B20 cobalt monogermanide, at 6 gigapascals
functional: DFT-r2SCAN
volume: 11.6 Å³/atom